germanium dangling bond with three silicon neighbors near the interface between SiO2 and relaxed Si0.75Ge0.25(001), 0.6 angstroms inside the Si0.75Ge0.25 from interface 2 by DFT-HSE06 (remark: one site in one model; one charge is only metastable; this method failed its lab check on Si and SiC) → ε(+1/0) − E_VBM, Si0.75Ge0.25 -0.33 eV
Si vacancy near the interface of HfO2/SiO2 on Si0.75Ge0.25(001) strained to Si, 1.7 Å into the Si0.75Ge0.25 from interface 1, the upper (001) face of Si0.75Ge0.25 against SiO2, at a site bonded to 1 Ge + 3 Si by DFT-r2SCAN (remark: one site in one model; a metastable level in HSE06; a nearby site is lower; a lower state of another sort isn't counted; includes a wider rearrangement of the stack; the same calculation in HSE06 missed its lab check) → ε(0/-1) − E_VBM, Si0.75Ge0.25 0.14 eV